Calculated properties

Q: What does DFT (PBEsol) give for NaAgAl2S2Te2 [C2]?
A: The volume is 26 Å3/atom.

Q: What does PET-OMAD-S (machine-learned potential) give for Ca2Al3 [Fdd2]?
A: The lowest zone-centre optic mode frequency (negative when imaginary) is 107.7 cm^-1.